We ran PET-OMat-S (machine-learned potential) on hafnium platinum germanide (Hf₄Pt₇Ge₆) (No. 229) and found that its longitudinal speed of sound in a polycrystal is 3.526 km/s, its transverse speed of sound in a polycrystal is 1.011 km/s and its elastic Debye temperature is 133.4 K. When barium calcium titanium oxide (BaCa₂Ti₃O₉) (No. 65) is calculated with DFT-r2SCAN, the electron effective mass is 0.61 electron masses.